Calculated properties

Compound & Space group & Case & Theory & Result \\
\hline
NiInSb & F-43m & wavelength: 633, thickness: 10 & r²SCAN & smallest eigenvalue of the plasma frequency tensor 5.13 eV; principal plasma energy ratio ħω_p,mid/ħω_p,max 1; R at 633 nm 56 %; localized surface plasmon resonance quality factor −ε_1/ε_2 at 633 nm 0.00; lightness L* 84; a* value -7 \\
Sc5SiSe5 & Cm & - & r²SCAN & smallest eigenvalue of the plasma frequency tensor 2.61 eV; principal plasma energy ratio ħω_p,mid/ħω_p,max 0.88; fraction of incident solar radiation absorbed by a flat surface 65 %; daylight transmittance at a film thickness of 200 nm 0.00 %; localized surface plasmon resonance quality factor −ε_1/ε_2 at 555 nm 0.00; R at 555 nm 33 % \\